With r²SCAN + spin-orbit coupling, we obtain for electrons in the conduction band of antifluorite Na2Te a (PF/τ)_max (900 K, abs(S) ≥ 100 μV/K) of 9.9 ×10¹⁰ W/(m K² s).

With r2SCAN, we obtain for GaCrS3 (space group C2/c) a specific heat cv at 298 K of 0.503 J g⁻¹ K⁻¹.